Calculations on the gas-phase dissociation AlH3(OMe2)⁺ → AlH3 + Me2O⁺ with ωB97M-V//ωB97X-D3(BJ) (remark: not checked against measurements) yield a dissociation energy (T = 0 K) of 2.00 eV.